PBEsol+DMFT run on Co4 La3 Lu1 Sn2 [Amm2, No. 38], external pressure of 1.5 GPa finished: computed energy band gap = 0.0 eV
PBEsol run on Co1 Ge8 Ir1 Pd2 [C2, No. 5], external pressure of 9 GPa finished: electronic DOS in a window of about ±0.4 eV centered on the Fermi energy = 0.283 states/eV per atom
PBEsol run on Br2 Cl2 Rb1 Y1 [R3m, No. 160] finished: harmonic mean of the directional hole effective masses = 1.177 m0
EV93 run on La1 O3 Ti1 [Imma, No. 74], lattice parameters set to LaGaO3 values finished: computed energy band gap = 0.0 eV; vs expt.: unstrained La1 O3 Ti1 (orthorhombic perovskite, Pnma): band gap 0.2 eV (Mott gap)
MACE-MPA-0 (machine-learned potential) run on Ti5Ge2Si3 [P2/m] (remark: without LO-TO splitting) finished: ω_max(Γ) = 347 cm⁻¹
HSE12 run on As1 B1 Mn1 O1 [Pmc2_1, No. 26], external pressure of 12 GPa finished: largest single-site spin moment (m_max) = 4.093 μ_B
HSEsol run on Ag3 Nb1 Pd1 Pt1 [Pm, No. 6], chemically ordered, Pm finished: electronic DOS in a window of about ±0.4 eV centered on the Fermi energy = 0.508 states/eV per atom
HSE06 run on Cu1 Mg1 S1 Te1 [P4/mmm, No. 123], external pressure of 4.5 GPa finished: computed energy band gap = 0.0 eV
HSE06+BSE run on Bi1 Cs2 F6 Rb1 [Fm-3m, No. 225] finished: binding energy of the lowest Q = 0 exciton = 1.795 eV, optical gap (lowest bright exciton) = 4.429 eV, n at 589 nm including e–h interaction = 1.637
PBEsol run on ordered Ge0.75Sn0.25C [Pm, No. 6] finished: volume = 14 Å^3/atom
HSE12 run on Hf2 In1 N1 [P6_3/mmc, No. 194] finished: computed energy band gap = 0.0 eV
PBEsol run on Ruddlesden-Popper Sr2SnO4 [I4/mmm, No. 139], -2% uniaxial deformation along [110] finished: total energy per atom referenced to zero strain = 2.975 meV atom⁻¹, uniaxial stress (+ tensile, − compressive) = -3.155 GPa
PBEsol+DMFT run on Mn1 Ni3 Pd3 Pt1 [P-4m2, No. 115], lattice parameters set to MnFe3PtNi3 values finished: computed energy band gap = 0.0 eV
SG4 run on As3 B1 In4 Sb2 [Cm, No. 8], under biaxial strain of +2% in the (001) plane finished: total energy per atom referenced to zero strain = 6.146 meV atom⁻¹, average in-plane normal stress (+ tensile, − compressive) = 1.831 GPa
PBEsol run on Cl1 Lu1 O4 Sb2 [P4/mmm, No. 123] (remark: without LO-TO splitting) finished: ω_max(Γ) = 557 cm⁻¹
r2SCAN run on Ba3 Fe2 Nb1 S9 [P-3m1, No. 164] finished: volume = 22 Å^3/atom
r2SCAN run on Cd2 Pb3 S8 Sn3 [Pmm2, No. 25], +1.5% uniaxial deformation along [100] finished: volume = 25 Å^3/atom
HSE06 run on F8 Ga2 Ti1 [C2/m, No. 12] finished: E_f = -2.9 eV/atom
PBEsol run on CaYAg2Sn2 [P-3m1] finished: stiffness matrix element C33 = 61.54 GPa, stiffness matrix element C44 = 29.32 GPa, ν_VRH = 0.248, longitudinal sound speed in the polycrystalline material = 3.842 km s⁻¹, polycrystalline shear wave velocity = 2.225 km s⁻¹, Debye temperature from elastic constants = 256.3 K
vdW-DF-cx run on Sb4Se3 [R-3m], +3% biaxial strain in the (0001) plane, other dimensions held finished: computed energy band gap = 0.0 eV
TASK run on Cl6 Pt1 S2 [P-1, No. 2], external pressure of 2 GPa finished: computed energy band gap = 2.3 eV
PET-OMat-S (machine-learned potential) run on Al1 Cu4 Mg3 [I4/mmm, No. 139] finished: bulk elastic modulus = 79 GPa
PET-OMat-S (machine-learned potential) run on Ba3Hf2Se7 [I4/mmm] finished: bulk elastic modulus = 51 GPa
BLYP run on Ni7Sn [P-6m2] finished: total magnetic moment per atom = 0.3 μB per atom